Computed values

| Formula | Symmetry | Functional | Result |
|---|---|---|---|
| VMoB4 | Immm, #71 | r2SCAN | interband part of Im ε(ω) at a photon energy of 3 eV 12; interband part of Im ε(ω) at a photon energy of 5 eV 8.4 |
| Cu2Au6Ge | C2/m, #12 | r2SCAN | maximum ρλ over the transport axes 12.9 ×10⁻¹⁶ Ω m² |
| TiNbP2 | P-3m1, #164 | r2SCAN | interband part of Im ε(ω) at a photon energy of 3 eV 16; interband part of Im ε(ω) at a photon energy of 5 eV 9.4 |
| ScMgSn | P4/nmm, #129 | r2SCAN | average QTAIM charge of Sc 1.42 e; average QTAIM charge of Mg 1.43 e; average QTAIM charge of Sn -2.84 e |